formula  symmetry  system  functional  remark  result  measured
ordered Ga0.25Al0.75Sb0.5As0.5  Amm2, orthorhombic  -  r2SCAN  -  orientationally averaged effective hole mass (harmonic average) 0.176 m_0; ΔE_mix vs. Amm2 GaAl3As4 and Amm2 GaAl3Sb4 39.00 meV/atom  -
2H-VS2  P63/mmc, hexagonal  atomically thin sheet, layer count 3  LDA  -  vacuum work function 6.16 eV  -
MnO  R-3m  neutral O vacancy, 28-atom cell  PBE  -  cell spin magnetic moment 0.000 μ_B; maximum spin magnetic moment on a single atom 4.038 μ_B  -
Ag2MnSiO4  P-3m1, trigonal  substitutional Pb impurity at the Ag site, 25% Pb-doped, at a (0001) biaxial strain of +3% (ordered structure's axes)  LDA  -  mean density of states in a window of roughly ±0.4 eV centred on EF 0.253 states/eV per atom; spin polarization near EF -50.80 %; cell spin magnetic moment 5.417 μ_B; maximum spin magnetic moment on a single atom 2.561 μ_B  -
GaAl2Sb3(11-20)  P3m1, trigonal  6.6 Å thick film  PBE  -  VBM depth below vacuum 4.80 eV  -
TiSiO4(010)  Cmmm, orthorhombic  12.7 Å thick film  PBE  -  electron affinity χ 6.46 eV  -
Ca4P2O  I4/mmm  (100) surface, 6.7 Å film  PBEsol  -  γ_surf 1.05 J/m^2  -
MnBi2Te4  R-3m, rhombohedral  -  PBE+D3(BJ)  -  lattice parameter a 4.271 Å; c 40.30 Å  a = 4.314, c = 40.741 Å
ordered Mg0.5Zn0.5GeO3  R3, rhombohedral  -  SevenNet-l3i5 (machine-learned potential)  -  V/N 10.2 Å³/atom  -
ordered Cd0.25Hg0.75Se  P-43m, cubic  -  PBE  -  E_f -0.31 eV/atom  -
InGa5Al3Sb3As6  P31m, trigonal  -  PBEsol  -  ΔE_mix vs. P3m1 Ga2AlSbAs2 and P3m1 In2AlSbAs2 -6.083 meV/atom  -
MnCoCuAl  P4mm  (110) surface, 4.2 Å film  SevenNet-l3i5 (machine-learned potential)  not the ground state  γ_surf 1.45 J/m^2  -
ordered Hf0.25Zr0.25Ti0.5O2  Pm, monoclinic  substitutional N impurity at the O site (site 1 of 8), N doping level: 12.5%  PBEsol+U  -  cell spin magnetic moment 1 μ_B; maximum spin magnetic moment on a single atom 0.765 μ_B  -
half-Heusler IrMnSb  F-43m, cubic  neutral Ir-on-Mn antisite, 24-atom host supercell  BLYP  -  mean density of states in a window of roughly ±0.4 eV centred on EF 0.481 states/eV per atom; spin polarization near EF 41.74 %; cell spin magnetic moment 24.23 μ_B; maximum spin magnetic moment on a single atom 3.547 μ_B  -
LuYNi2In  Amm2  (010) surface, 7.7 Å film  PBEsol  -  γ_surf 1.54 J/m^2  -
Na2Cu2TeO6  C2/m, monoclinic  neutral Na-on-Cu antisite, pure-element reservoirs, 33-atom supercell  PET-OMat-S (machine-learned potential)  -  ΔEf -1.54 eV  -
MnPS3  C2/m  sheet, 1 layer  LDA  not the ground state  magnetic moment per atom 0.99 Bohr magnetons per atom  -
ordered Sc0.8Al0.2N(100)  C2/m, monoclinic  9.0 Å thick film  PET-OMAD-S (machine-learned potential)  -  γ_surf 3.42 J/m^2  -
TiTaAl4(010)  Amm2, orthorhombic  3.9 Å thick film  r2SCAN  doubtful: it includes the strain energy of another functional's geometry  γ_surf 1.95 J/m^2  -
ordered HfTa1.5Nb0.5N3  P-6m2, hexagonal  neutral B interstitial, 48-atom host supercell  PBEsol  -  mean density of states in a window of roughly ±0.4 eV centred on EF 0.279 states/eV per atom  -
NaBiS2(11-20)  R-3m, rhombohedral  8.0 Å thick film  HSE06  -  electron affinity χ 2.67 eV  -
InGa3Sb4  P-43m  -  PBEsol  -  C11 73.46 GPa; C12 36.23 GPa; ω_max(Γ) of the simulation cell 207.0 cm-1  -
RuRhAl2  P4/mmm  (110) surface, 6.3 Å film  LDA  doubtful: it includes the strain energy of another functional's geometry  γ_surf 2.56 J/m^2  -
ordered Cs2.5Rb0.5AuGe4  Pm, monoclinic  -  HSE06@PBE  -  calculated E_gap 1.30 eV  -
ordered Hf0.5Zr0.5O2  Pban, orthorhombic  substitutional In impurity at the Hf site, 1 out of 4  LDA  doubtful  cell spin magnetic moment 0.364 μ_B; maximum spin magnetic moment on a single atom 0.028 μ_B  -
rhombohedral MoS2  -  neutral vacant S site (site 2 of 2), +1.5% biaxial strain in the (0001) plane, 36-atom supercell  HSE06@PBE  doubtful  calculated width of the largest electronic gap close to EF 0.715 eV  -
ordered Ta0.2Nb0.8N  P-6m2, hexagonal  substitutional S impurity at the N site (site 1 of 3), 1 out of 20  r2SCAN  -  mean density of states in a window of roughly ±0.4 eV centred on EF 0.086 states/eV per atom  -
Tl2ScAlF8  I4/mmm  -  SCAN  doubtful: it includes the strain energy of another functional's geometry  ΔE_mix vs. P4/mmm TlAlF4 and P4/mmm TlScF4 -8.124 meV/atom  -
Si7Ge6Sn  Cm, monoclinic  -  PBE  -  lattice parameter a 6.943 Å; lattice constant b 4.008 Å; c 23.05 Å  -
Na2S(110)  Fm-3m, cubic  20.3 Å thick film  LDA  -  electron affinity χ 2.60 eV  -
ordered Sn0.125Ge0.625Si0.25  R3m, rhombohedral  neutral Si-on-Ge antisite (site 4 of 5), 32-atom host supercell  TPSS  -  mean density of states in a window of roughly ±0.4 eV centred on EF 0.077 states/eV per atom  -
ordered Hf0.5Zr0.25Ti0.25O2  Pm, monoclinic  neutral vacant O site (next to 1 Hf and 2 Zr), 24-atom host supercell  PBE  -  calculated width of the largest electronic gap close to EF 2.760 eV; calculated electronic gap between occupied and empty levels 0.046 eV  -